Calculated properties

formula	space group	functional	E_f [eV per atom]	experiment
Se (selenium)	Cc, #9	r²SCAN+rVV10	0.14	Se (amorphous): formation enthalpy 1.2 kcal/mol (298 K, glassy)
Y6PdBi2	P-62m, #189	r²SCAN+rVV10	-0.74	-
PbPd2O4	I41/a	r2SCAN	-0.80	-
Sr4ZnAl	P4/mmm, #123	r2SCAN	-0.12	-
CoIn2	P4/mmm, #123	r2SCAN	0.04	-
Rb2Y2ZrS6	C2/m	r²SCAN+rVV10	-2.09	-
Mn5Ir	C2/m, #12	r2SCAN	-0.23	-
CsK3Tl2Cl6	C2/m, #12	r²SCAN+rVV10	-1.91	-
VNi4Pt	P2_1/m, #11	r2SCAN	-0.20	-
LiYbS2 (lithium ytterbium sulfide)	R-3m, #166	r2SCAN	-1.89	-
BaAl2Si2	I4/mmm, #139	r2SCAN	-0.36	-
Sc2MgAu	P4/mmm, #123	r2SCAN	-0.46	-